Within HSE06@PBE, InGaAl₂P₄ (indium gallium aluminum phosphide) in Cm, #8 (biaxially strained by -1.5% in the (001) plane) is found to have a theoretical minimum direct band gap of 2.513 eV. SrSnHfZrO₆ in R3m, #160 (biaxially strained by -1.5% in the (0001) plane) was studied in CHGNet 0.3.0 (machine-learned potential), where its volume equals 14.7 Å³/atom.